First-principles data

olivine lithium magnesium orthophosphate, temperature: 300 / Boltzmann equation in r2SCAN / mean lattice thermal conductivity at 300 K by the Boltzmann equation in r2SCAN: 5.30 W/(m K) / lattice thermal conductivity in r2SCAN at 300 K in the worst direction: 4.16 W/(m K) / ratio of the lattice thermal conductivity in r2SCAN at 300 K in the best direction to that in the worst: 1.5 / mean width of the phonons, as a share of their frequency, in r2SCAN at 300 K: 3.7 % / share of the lattice thermal conductivity that is tunnelling between modes at 300 K by the Boltzmann equation in r2SCAN: 11 % [experiment: thermal conductivity = 7.1 W/(m K) (ceramic, sintered at 950 °C)]
AgIn2S3Br (space group Imm2), temperature: 300 / Boltzmann equation in r2SCAN / mean lattice thermal conductivity at 300 K by the Boltzmann equation in r2SCAN: 0.97 W/(m K)